Simulation summary

Na2O (space group Fm-3m) / r²SCAN / ΔH_f: -1.4 eV/atom [measured: formation enthalpy -414.22 kJ/mol (298.15 K)]
YMg3Au4 (space group Im-3m), wavelength: 633, thickness: 10 / GGA-PBE / lowest plasma energy ħω_p over all polarisations: 6.48 eV / reflectance at 633 nm: 85 % / plasmonic quality factor −ε_1/ε_2 at 633 nm: 2.72 / CIE 1976 lightness (L*): 88 / redness (a*): 6 / b* (yellowness/blueness): 11
hexagonal SrNi2Ge (space group P63/mmc) / r²SCAN / resistivity ρ at 300 K: 11 μΩ·cm
SrMnGe (space group P4/nmm) / r2SCAN+rVV10 / D_calc: 5.02 g cm⁻³ / formation energy ΔE_cp relative to the most competing phases: -62 meV/atom / E_coh per atom: 3.74 eV/atom / total DOS at the Fermi energy: 0.00 per eV per atom
tetragonal Y3V2N6 (space group I4/mmm) / r²SCAN / r2SCAN resistivity of a square wire of width 8 nm at 300 K: 52.2 μΩ·cm
tetragonal ZrNi2Ga5 (space group I4/mmm) / r²SCAN / phonon-limited resistivity at 300 K along the most conductive direction (r2SCAN): 18.28 μΩ·cm / r2SCAN electrical resistivity anisotropy ratio (max/min): 1.68 / electrical resistivity due to phonon scattering at 77 K, calculated with Ziman's formula and the r2SCAN functional: 3.51 μΩ·cm / temperature coefficient of resistivity (TCR) due to electron-phonon scattering at 300 K, calculated with r2SCAN: 0.358 % per K / τ_Drude (300 K, r2SCAN): 12.0 fs / plasma energy ħω_p (r2SCAN): 4.39 eV
ScTaC2 (space group I41/amd) / r²SCAN / D_calc: 8.94 g cm⁻³ / formation energy ΔE_cp relative to the most competing phases: 19 meV/atom / E_coh per atom: 7.61 eV/atom / total DOS at the Fermi energy: 0.12 per eV per atom
rhombohedral ZnGaSbTe (space group R3m), temperature: 300, grain: 50 / r2SCAN+rVV10 / κ_L/κ_L,bulk for 50 nm grains at 300 K (r2SCAN+vdW): 33 %
tetragonal Pt2AgIn (space group I4/mmm) / r²SCAN / resistivity ρ at 300 K: 4 μΩ·cm
triclinic PbSn(BF4)F3 (space group P1) / HSE / calculated direct band gap: 5.65 eV
tetragonal NiPtCuAl (space group P4/nmm) / r²SCAN / ΔH_f: -0.5 eV/atom
CaZnSb (space group P63/mmc) / r²SCAN / net spin moment: 0.0 μB per atom
rock salt calcium sulphide / HSE / calculated bandgap energy: 3.4 eV [measured: band gap 4.4 eV]
triclinic Y2AsO4(N3) (space group P-1) / r2SCAN+rVV10 / lowest optical phonon frequency: 53 cm^-1 / highest phonon frequency at Γ with the non-analytical term correction: 2279 cm^-1 / summed width of the hyperbolic frequency windows: 572 cm^-1 / lowest IR-active phonon frequency: 80 cm^-1
orthorhombic Sr2Ca4In3N3 (space group Cmcm) / r2SCAN+rVV10 / solar absorptivity of a planar surface: 55 % / plasmonic quality factor −ε_1/ε_2 at 1064 nm: 0.18 / reflectance at 1064 nm: 49 % / light transmittance τ_v of a layer of thickness 10 nm under daylight illumination: 38 % / reflectivity difference ΔR between polarisations at λ = 1064 nm: 64 points / ratio of the second-largest to the largest principal plasma energy: 0.78
monoclinic Na3Zn2SbO6 (space group C2/m) / r2SCAN, harmonic / minimum optical phonon frequency at q = 0 (r2SCAN, imaginary given as negative): 118 cm^-1 / highest Γ-point phonon frequency without LO-TO splitting (r2SCAN): 619 cm^-1 / lowest r2SCAN vibrational frequency among modes that double the unit cell (negative for an imaginary mode): 71 cm^-1 / r²SCAN minimum phonon frequency (negative if imaginary, otherwise set to 0): 0 cm^-1 / maximum phonon frequency (r2SCAN): 641 cm^-1 / average phonon frequency (r2SCAN): 315 cm^-1
triclinic PbPtF8 (space group P-1) / r2SCAN+rVV10 / ΔH_f: -1.8 eV/atom
CsInMo2O8 (space group R-3), temperature: 300 / Boltzmann equation in PET-MAD, on a structure that the potential relaxed and DFT didn't / MLIP-BTE ⟨κ_lat⟩ at 300 K: 1.20 W/(m K) / lattice thermal conductivity along the most conductive direction at 300 K from the Boltzmann transport equation with a machine-learned potential: 1.47 W/(m K) / LTC in the most thermally resistive direction at 300 K from the phonon Boltzmann equation with MLIP force constants: 0.67 W/(m K) / highest-to-lowest directional ratio of lattice thermal conductivity κ_l at 300 K obtained by solving the BTE with a machine learning potential (MLP): 2.19 / direction-averaged LTC in the isotopically pure limit at 300 K (MLP-based phonon BTE): 1.21 W/(m K) / mean frequency-normalised phonon linewidth at 300 K from MLIP-based Boltzmann transport: 5.6 %
monoclinic KGa2I3Br4 (space group Cm) / r2SCAN+rVV10 / net spin moment: 0.0 μB per atom
Cs2Te2S (space group Cc) / DD-RSH-CAM with spin-orbit coupling / calculated bandgap energy: 1.9 eV
Li2(NH3)CN2 (space group P1) / r2SCAN+rVV10 (remark: without LO-TO splitting) / highest Γ-point phonon frequency: 3566 cm^-1
tetragonal MgCdGeSe4 (space group I-4) / r2SCAN, of the electrons alone, at long wavelengths / RI: 2.468 / birefringence δ: 0.069
rhombohedral Li2Mg2In (space group R-3m) / r²SCAN / D_calc: 2.89 g cm⁻³ / formation energy ΔE_cp relative to the most competing phases: 18 meV/atom / total DOS at the Fermi energy: 0.22 per eV per atom
hexagonal Ca6La6O3(BO3)8 (space group P-62m) / HSE / calculated direct band gap: 6.13 eV